When a surface Al atom (bonded to 4 O, and to Br of the adsorbate; 1.4 Å below the adsorbate-free surface's top heavy atom) beside reacted SiBr4 (split into Br3HOSi (with OH from the slab, with no bond to the surface) and Br (on Al)) on a-Al2O3 with OH coverage of 7.2 nm⁻² (adsorbed at a surface density of 0.90 × 10¹⁴ per cm²) is calculated with r²SCAN+rVV10 (remark: one small patch, and a learned potential made the glass; the surface is metastable, as it has a lower form; other products may be lower), the shortest Al-O bond distance is 1.77 Å, the longest Al–O bond length is 2.19 Å and the d(Al–Br_ads) is 2.30 Å.